DFT results

According to ωB97M-V//r2SCAN+rVV10, EtSH adsorbed on bare diamond(100), with symmetric dimers (2×1) (coverage 0.99 per nm², reacted: split into C2H5S (on C) and H (on C), 1 S-H bond opened) (remark: the same calculation in r2SCAN+rVV10 missed its lab check; other products may be lower) has a reactive adsorption energy relative to the gas-phase molecule (negative = exothermic) of -3.85 eV. According to rev-vdW-DF2//r2SCAN+rVV10, SiHMe3 adsorbed on hydroxylated rutile SnO2(110), with 4.7 terminal OH and 4.7 bridging OH per nm² (coverage 0.78 per nm², reacted: split into SiC3H9 (on O) and OH (with O from the surface, unbound), 1 Si-H bond opened) (remark: not checked against measurements; electrons probably enter the slab's conduction band, so it's sensitive to the cell and method; depends on the slab's thickness; other products may be lower) has a reactive adsorption energy relative to the gas-phase molecule (negative = exothermic) of -1.32 eV. At the RPBE level, AsH3/Ta(110), clean surface (coverage 0.81 per nm², reacted: split into As (on Ta) and 3 × H (on Ta), 3 As-H bonds opened) (remark: the same calculation in r2SCAN+rVV10 missed its lab check) shows a reactive adsorption energy relative to the gas-phase molecule (negative = exothermic) of -5.09 eV. At the ωB97M-V//r2SCAN+rVV10 level, MeOH adsorbed on bare tetragonal SrTiO3(001), SrO-ended (coverage 0.83 per nm², reacted: split into CH3O (on Sr) and H (on O), 1 O-H bond opened) (remark: not checked against measurements; the real surface's reconstruction is left out) shows a reactive adsorption energy relative to the gas-phase molecule (negative = exothermic) of -1.51 eV. According to ωB97M-V//r2SCAN+rVV10, acetone adsorbed on Si(111), with one H on each top Si atom (coverage 0.87 per nm², reacted: C3H7O (with H from the surface, on Si)) (remark: not checked against measurements; other products may be lower) has a reactive adsorption energy relative to the gas-phase molecule (negative = exothermic) of -1.72 eV. According to r2SCAN+rVV10, ClF3 on the GaN(0001) surface with 3/4 ML OH and 1/4 ML H2O on the top Ga atoms (coverage 0.95 per nm², reacted: split into OFCl (with O from the surface, unbound) and 2 × F (on Ga), 2 Cl-F bonds opened) (remark: not checked against measurements; the slab has an unscreened polarization field; the surface is metastable, as it has a lower form; other products may be lower) has a reactive adsorption energy relative to the gas-phase molecule (negative = exothermic) of -2.57 eV. At the vdW-DF2 level, HfCp(NMe2)3 adsorbed on bare RuO2(110) (coverage 0.85 per nm², reacted: split into HfC6H18N3 (on O and Ru) and C5H5 (on Ru), 5 Hf-C bonds opened) (remark: the same calculation in r2SCAN+rVV10 missed its lab check; other products may be lower) shows a reactive adsorption energy relative to the gas-phase molecule (negative = exothermic) of -4.18 eV. At the r2SCAN+rVV10 level, atomic N adsorbed on hydroxylated α-Al2O3(1-102), with 4.1 terminal OH and 4.1 bridging OH per nm² (coverage 0.82 per nm², reacted: NH (with H from the surface, on Al and O)) (remark: not checked against measurements; other products may be lower) shows a reactive adsorption energy relative to the gas-phase molecule (negative = exothermic) of -2.39 eV.